Computed values

PBE+U predicts that Na2CoF6 (space group P42/mnm) has a net magnetic moment μ of 0.00 Bohr magnetons per atom. r2SCAN predicts that AlLiSi2Sr2 (space group Pnma) has a net magnetic moment μ of 0.00 Bohr magnetons per atom. PBE gives Y2Ti2O5S2 (space group I4/mmm) a net magnetic moment μ of 0.00 Bohr magnetons per atom. PBE gives Sb4Te2U3 (space group Immm) a net magnetic moment μ of 0.21 Bohr magnetons per atom.